1. Fe3Rh2 (#123): HSE06 computed band gap 0.00 eV
2. VZr3Se5Te3 (P3m1), on the lattice of VPt3Se5Te3: optB88-vdW computed band gap 0.00 eV
3. silver indium selenide (AgInSe2) (#166): HSE06 (remark: doubtful) computed band gap 0.26 eV; vs experiment: AgInSe2 (chalcopyrite, I-42d): band gap = 1.24 eV
4. Sr2W2N5 (#12): r²SCAN computed band gap 0.00 eV